Calculated properties

We ran r2SCAN with HSE06 band edges on a H interstitial in P2Te2O9 [Cc] (at the defect's most favorable μ limit) and found that its E_form (E_F at midgap) is 0.66 eV.
We ran r²SCAN on the (001) face of yttrium zirconium nitride YZr2N3 [I4/mmm] (top layer ZrN, then ZrN and, on the other side, top layer YN, then ZrN) and found that its mean E_surf is 1.35 J/m^2 and its average tensile surface stress (τ_11 + τ_22)/2 is 3.1 N/m.
We ran HSE on As on Si's site next to C on O's site in α-quartz SiO2 [P3221] (remark: As_Si–C_O can rearrange into a lower defect; the host may rearrange around As_Si–C_O(+2)) and found that its metastable transition level ε(3+/2+) measured from the VBM is 0.35 eV and its metastable transition level ε(3+/2+) measured down from the CBM is 7.43 eV.
We ran HSE on a randomly substituted solid solution of Pb0.375Ge0.625Se [Pnma] and found that its calculated band gap including spin-orbit coupling is 1.28 eV and its calculated direct band gap is 1.82 eV.